Computed values

TaNbCN (space group R3m) by SevenNet-l3i5 (machine-learned potential) => average volume per atom 11.2 Å3/atom
HfZr4CN4 (space group R3m) by MACE-MPA-0 (machine-learned potential) => bulk modulus B 257 GPa
hexagonal Ir₆ThLaB₄ (space group P6/mmm) by rSCAN (remark: doubtful: it includes the strain energy of another functional's geometry) => excess enthalpy over a mechanical mixture of P6/mmm ThIr₃B₂ and P6/mmm LaIr₃B₂ -3.907 meV per atom
cubic SnOS (space group P2₁3), (001) surface plane, 5.7 Å thick film by DFT-PBEsol => E_vac − E_CBM 5.48 eV